First-principles data

InGaZnO4 (amorphous, quench rate = 270 K/ps), O atom (bonded to 1 In and 2 Ga; 2.74 Å from the defect) at an O vacancy holding two H (charge 0; as two H on metals; the missing O was bonded to 2 In, 1 Ga and 1 Zn; nearest metals Ga at 1.8 Å, In at 2.2 Å, In at 2.3 Å, Zn at 2.3 Å and In at 3.6 Å)
functional: LAK on r2SCAN geometries
remark: such values missed their lab check; a learned potential made the glass
¹⁷O quadrupole coupling constant (C_Q): 4.10 MHz